Computed values

monoclinic ZrO$_2$, $\mathrm{H_{i}}$–$\mathrm{H_{i}}$ center, charge -1, spin 1/2, about C1 symmetry, nucleus: Zr with 7 O at 2.11 to 2.29 Å and 1 H at 2.40 Å, with the most spin by r2SCAN on HSE06 geometries (remark: hardly checked against measurements for such a metal; this charge is never the stable one; much of the isotropic part may be the PAW potential's error; the isotropic part is numerically unsure by about 3 MHz; the orbital term is left out, and may be large; the isotropic part lacks core polarization; in a test radical the isotropic part was over 25% off the all-electron value) → ⁹¹Zr Fermi contact term A$_{iso}$ 54.1 MHz
SiGe (F-43m) with Sb on 1.56% of the Ge sites (3.7×10²⁰ cm⁻³), ordered alloy, periodic array of neutral dopants, at the undoped r2SCAN lattice, no spin-orbit coupling by LAK on r2SCAN geometries (remark: not checked against measurements) → energy of the L valley above the CBM (undoped) 0.451 eV, change in L-valley energy upon doping, measured from the conduction band edge 0.001 eV
Ga1 In1 O4 Zn1 (R3m), point defect $\mathrm{Er_{Zn}}$, ordered structure, charge state +1, phonon-carrier scattering neglected, defect concentration 1×10²⁰ cm⁻³, directionally averaged by HSE06 (partly with r2SCAN force constants) + T-matrix and Boltzmann transport (remark: the same calculation in r2SCAN missed its lab check on dopants that give free carriers; the real, disordered material conducts heat much less well) → LTC at 300 K with the defect modelled solely by its mass difference ΔM 20.3 W m⁻¹ K⁻¹
cleavage of the Ge–Si bond by aqueous F⁻ in the GeH$_2$(OH)-SiH$_3$ cluster model of SiGe, explicit solvation by 3 further H2O, 1 mol dm⁻³ etchant, by an associative mechanism by LC-ωPBE-D3(BJ)/SMD//B3LYP-D4 (remark: this method missed its lab check; the change with temperature is unreliable; ωB97M-V's barriers for Ge and SiGe are far above those from measured etch rates) → log₁₀(k$_{TST}$/s⁻¹) per bond (80 °C, [etchant] = 1 M) -11.5
GaAs (space group F-43m) doped with 3.4×10²⁰ cm⁻³ Cd occupying 1.56% of the Ga sublattice, periodically repeated neutral dopants, lattice constants fixed at the undoped r2SCAN values, no SOC by LAK on r2SCAN geometries (remark: not checked against measurements) → Fermi energy below the valence band edge for jellium doping of the pure host to the same hole density 0.141 eV
monoclinic HfO$_2$, point defect $\mathrm{Y_{Hf}}$, charge 0, spin 1/2, about C1 symmetry, nucleus: O with 3 Hf at 2.05 to 2.16 Å, 2.62 Å from the atom with the most spin by r2SCAN on HSE06 geometries (remark: a lower, rearranged state exists) → ¹⁷O C$_Q$ -1.64 MHz, Voronoi spin population of the atom 0.109 electrons
gaseous Si(vinyl)Cl2⁻, singlet, anion of: dichloro(vinyl)silicon by ωB97X-D3(BJ) → stockholder (Hirshfeld) charge on Si -0.06 e, Hirshfeld (stockholder) charge on the ethenyl ligand -0.30 e, Hirshfeld charge per Cl atom -0.32 e
bare amorphous Al$_2$O$_3$ surface, ligand transfer O* + SiF4 → O-SiF3* + F*, which hands F to a top Al atom (originally bonded to 3 O), in-plane supercell area: 1.11 nm2 by r2SCAN+rVV10 (remark: not checked against measurements; one patch of a glass that a learned potential made) → E$_{ads}$ of the reactant prior to reaction (more negative = stronger binding) -2.14 eV, ΔE$_{rxn}$ (separated reactants → product) -2.16 eV, reaction energy from the separated reactants to the product, at the best site found -2.24 eV
the gas-phase dissociative ionization e⁻ + Al(NCO) → Al⁺ + NCO + 2 e⁻ by B2GP-PLYP-D3(BJ)//ωB97X-D3(BJ) (remark: not checked against measurements) → thermodynamic threshold (T = 0 K) 11.26 eV
α-AlF3(01-12) at its sixfold site, ligand transfer F* + AlCl(CH3)2 → Cl* + AlF(CH3)2, which hands Cl to a top Al atom (originally bonded to 6 F), 1.92 nm² cell by rev-vdW-DF2//r2SCAN+rVV10 (remark: not checked against measurements) → E$_{ads}$ of the reactant prior to reaction (more negative = stronger binding) -2.04 eV, energy change of reaction, separated reactants to products after desorption 0.10 eV, ΔE from separated reactants to adsorbed products, prior to desorption -2.37 eV, ΔE$_{des}$ of the gaseous product 2.47 eV
zinc-blende SiGe, point defect $\mathrm{Ni_{Si}}$, chemically ordered alloy, total spin moment of 1 μ_B in the -1 charge state and 2 μ_B in the -2 charge state by HISS (remark: the spin is unsure; such values missed their lab check) → vertical optical emission energy, conduction band to defect, charge -1 before capture 0.49 eV, vertical photoionization energy for electron emission from charge state -2 0.72 eV, vertical luminescence energy for valence-band hole capture, initial defect charge -2 0.63 eV, optical ionization energy (vertical) for hole detrapping from charge -1 0.86 eV
NEtMe2 adsorbed on α-cristobalite SiO2(101) with 4.9 single silanols per nm², intact molecule, surface coverage 0.61 nm^-2 by r2SCAN+rVV10 (remark: this method missed its lab check) → adsorption energy, negative when adsorption is favourable -0.96 eV
aqueous hydrolysis of the Si-N bond of Si(NH$_2$)$_3$-N(SiH$_3$)$_2$ (Si3N4 cluster model) assisted by F⁻, explicit solvation by 3 further H2O, 1 mol dm⁻³ etchant, by an associative mechanism by PBE0-D3(BJ)/SMD//B3LYP-D4 (remark: this method missed its lab check; ωB97M-V's Si-N barriers are far below those from measured etch rates) → Gibbs free energy barrier at 25 °C (largest rise from the reactants or any preceding minimum) 84.6 kJ mol⁻¹, log₁₀(k$_{TST}$/s⁻¹) per bond (25 °C, [etchant] = 1 M) -2.0
3C-SiC (F-43m), N on C's site next to a vacancy of Si, 3C polytype, charge 0, spin 3/2, about C3v symmetry, nucleus: Si with 4 C at 1.88 to 1.89 Å, 4.6 Å from the atom with the most spin, mean of 3 alike by DD-PBE0 on HSE06 geometries (remark: a state with opposed spins is lower; not HSE06's ground state; the isotropic part lacks core polarization) → isotropic ²⁹Si hyperfine parameter A$_{iso}$ -2.09 MHz, axial spin-dipolar term b of the ²⁹Si A-tensor (A∥ = a$_{iso}$ + 2b) -0.48 MHz
CH_Se defect in free-standing single-layer 2H-WSe$_2$ by r2SCAN+rVV10 + spin-orbit coupling (remark: a shallow level, mostly set by the cell's size; depends on the cell's size; such values missed their lab check) → transition level ε(0/−1) measured from the VBM 0.39 eV, transition level ε(0/−1) measured down from the CBM 1.02 eV, ε(0/-1) vs. vacuum -4.69 eV
Hf1 O4 Zr1 (Pc), $\mathrm{O_{i}}$–$\mathrm{O_{i}}$ center, polar orthorhombic phase, Hf and Zr in alternate (001) planes, charge +1, spin 1/2, about C1 symmetry, nucleus: O with 1 O at 1.43 Å, 2 Hf at 2.08 to 2.15 Å and 1 Zr at 2.74 Å, part of the defect, 3.2 Å from the atom with the most spin by DD-PBE0 on HSE06 geometries (remark: this charge is never the stable one) → ¹⁷O isotropic hyperfine coupling constant -4.01 MHz, anisotropic ¹⁷O hyperfine coupling constant b (A∥ = a + 2b) -6.19 MHz, ¹⁷O C$_Q$ -17.2 MHz, Voronoi spin population of the atom 0.032 electrons
Hf$_{0.5}$Zr$_{0.5}$O$_2$ (polar orthorhombic Pca2₁) doped with Sc on 6.25% of the cation sublattice and charge-balanced by vacancies on 1.56% of O sites, (111)-oriented film at +1% biaxial strain, single Hf$_{15}$Zr$_{15}$Sc$_2$O$_{63}$ special quasirandom structure by r2SCAN+rVV10 → crystallographic density 7.876 g/cm3, effective polar-mode frequency 297 cm^-1
Ti at the Σ7 (0001) twist GB in hcp Ru, solute on the roomiest Ru site, 1.33 nm² of boundary per solute atom by r2SCAN meta-GGA (remark: this method missed its lab check) → segregation energy relative to a substitutional site in bulk Ru (negative = favorable segregation) -0.36 eV
one K atom on free-standing monolayer h-BN with a six-atom hole (one ring) whose 6 rim atoms each carry one H, where it lands, in a periodic sheet of 72 atoms by HSE06+rVV10 on r2SCAN+rVV10 geometries → E$_{HOMO}$ − E$_{vac}$ (atom side) -2.59 eV, LUMO level, with the atom-side vacuum level as zero -1.82 eV
amorphous indium gallium zinc oxide with an atomic ratio of In:Ga:Zn = 2:1:2, O atom (bonded to 2 In and 1 Zn; 2.96 Å from the defect) at an O vacancy holding two H (charge 0; as two H on metals; the missing O was bonded to 2 In and 2 Zn; nearest metals In at 2.2 Å, In at 2.2 Å, Zn at 2.6 Å, Zn at 3.1 Å and In at 3.7 Å) by r2SCAN meta-GGA (remark: not checked against measurements; a learned potential made the glass; with the core hole its sign may differ) → initial-state contribution to the O 1s binding energy shift from the average over O atoms in the defect-free film -0.32 eV, initial-state contribution to the O 1s binding energy shift, referenced to the same atom with no defect present -0.15 eV
reaction Mo(CH3NCH2)(N(CH3)2)3* → Mo(N(CH3)2)3* + CH3NCH2* on Mo/N-terminated β-Mo2N(001) by RPBE//rev-vdW-DF2 → activation energy from the adsorbed reactant 0.41 eV
N on O's site in amorphous In-Zn oxide (In:Zn = 2:1), at an O site originally bonded to In at 2.05 Å, In at 2.10 Å, In at 2.20 Å, In at 2.34 Å by r2SCAN meta-GGA (remark: a learned potential made the glass; not checked against measurements, and a related check on crystals missed; a single hole may be bound too weakly; one site in one model; in a larger cell the conduction band may take its electrons) → transition level ε(0/−1) measured down from the CBM -0.33 eV, transition level ε(0/−1) measured from the VBM 1.16 eV
tmeda adsorbed on Al/Co-terminated CoAl(110), tmeda: tetramethylethylenediamine by optB88-vdW//rev-vdW-DF2 (remark: the same calculation in rev-vdW-DF2 missed its lab check on binding energies) → adsorption Gibbs free energy ΔG$_{ads}$(T, p) at T = 200 °C and p = 10 Pa, harmonic approximation -0.01 eV, adsorption Gibbs free energy ΔG$_{ads}$(T, p) at T = 300 °C and p = 10 Pa, harmonic approximation 0.29 eV, adsorption Gibbs free energy ΔG$_{ads}$(T, p) at T = 400 °C and p = 10 Pa, harmonic approximation 0.58 eV
AlN(0001) with every outermost Al atom capped, 75% by NH$_2$ and 25% by NH$_3$, reaction N-H* + Ru(C6H6)(chd) → N-Ru(chd)(C6H6·H)* (Ru(C6H6)(chd) = (benzene)(1,3-cyclohexadiene)ruthenium), 1.00 nm² periodic slab model by optB88-vdW//r2SCAN+rVV10 (remark: r2SCAN+rVV10 missed its lab check on barriers; a higher saddle may lie on the way; a lower path may exist; the polar slab has an unscreened field) → activation energy from the adsorbed state 3.37 eV, transition-state level, with the zero of energy at the separated reactants 2.62 eV